DFT results

With r²SCAN+rVV10 with HSE06 band edges, we obtain for cubic LaCd(100)/monoclinic TaON(111) (remark: this method failed a lab check: a barrier's change between two metals on one substrate) an electron barrier of 0.13 eV and a hole barrier of 2.94 eV.
With r²SCAN+rVV10, we obtain for monolayer HfS<sub>2</sub>/Ta(111) (remark: the sheet didn't stay whole) a unrelaxed work of separation of 2.506 J/m², a spacing of 1.531 Å, a work function of the contact of 3.926 eV and a change of vacuum level on adding the sheet of 1.148 eV.
Calculations on the Os(0001)/cubic perovskite-type SrMoO<sub>3</sub>(110) interface with r²SCAN+rVV10 yield a work of separation of 2.10 J/m², a work of adhesion (at most twice the metal's surface energy) of 2.10 J/m², a contact angle of 115 degrees and a spacing of 1.81 Å.
With r²SCAN+rVV10 with HSE06 band edges, we obtain for rutile-type IrO<sub>2</sub>(110)/tetragonal LaOF(001) (remark: this method failed a lab check: a barrier's change between two metals on one substrate) an electron barrier of 4.27 eV and a hole barrier of 2.12 eV.
With r²SCAN+rVV10, we obtain for P63/mmc La(0001) on P63/mmc InGaO3(0001) a shortest distance across of 2.27 Å and an interface dipole of -0.88 eV.
With HSE06 + SOC, we obtain for In<sub>0.8125</sub>Al<sub>0.1875</sub>As<sub>0.8125</sub>Sb<sub>0.1875</sub>/GaAs<sub>1−x</sub>Sb<sub>x</sub> (x = 0.9375), strained to InAs (110) an electron barrier from the first layer into the second of 0.574 eV, a hole barrier from the first layer into the second of -0.504 eV, a calculated first layer's gap of 0.474 eV and a calculated second layer's gap of 0.544 eV.
Calculations on Fe<sub>3</sub>W/a-Al<sub>2</sub>O<sub>3</sub> with r2SCAN (remark: a learned potential made the glass; this method failed a lab check: effective work function on HfO₂) yield an effective work function of 4.338 eV.
Calculations on the Rh(001)/thortveitite-type Y<sub>2</sub>Si<sub>2</sub>O<sub>7</sub>(110) interface with r²SCAN+rVV10 (remark: this method failed a lab check: a work of adhesion's change between two substrates) yield a work of separation of 1.35 J/m², a work of adhesion (at most twice the metal's surface energy) of 1.35 J/m² and a contact angle of 124 degrees.
With r²SCAN+rVV10, we obtain for the Mo(110)/rock salt-type ScN(001) interface a spacing of 2.23 Å.
Calculations on Fm-3m Rh(100) on Ia-3 In2O3(100) with r²SCAN+rVV10 yield a shortest distance across of 1.91 Å.
With r²SCAN+rVV10, we obtain for orthorhombic GaO<sub>2</sub>H(100) on top of orthorhombic CsO(010) a work of separation of 0.36 J/m², a shortest distance across of 2.97 Å and an interface dipole of 1.23 eV.
Calculations on I41/amd BaCu2O2(001) on Pm-3m PbTiO3(100) with r²SCAN+rVV10 with HSE06 band edges yield a valence offset (film less substrate) of 0.39 eV and a conduction offset (film less substrate) of 0.27 eV.
With r²SCAN+rVV10 with HSE06 band edges, we obtain for Sc(0001) on Ga2O3(100) (β-gallia structure) an electron barrier of -0.12 eV.
With r²SCAN+rVV10 with HSE06 band edges, we obtain for hexagonal Hf(0001)/cubic HfO<sub>2</sub>(111) (remark: this method failed a lab check: a barrier's change between two metals on one substrate) an electron barrier of 0.92 eV and a hole barrier of 4.52 eV. In experiments on Hf on HfO2, the Schottky barrier for electrons is 2.15 eV (passive or anodic film on its parent metal, in electrolyte, internal photoemission).
With r²SCAN+rVV10, we obtain for cubic NiAl(110) on top of orthorhombic CuSbS<sub>2</sub>(001) (remark: this method failed a lab check: work of separation) a work of separation of 1.28 J/m².
With r²SCAN+rVV10, we obtain for tetragonal TaO<sub>2</sub>(100) on top of tetragonal SrO<sub>2</sub>(001) (remark: this method failed a lab check: work of separation) a work of separation of 0.32 J/m².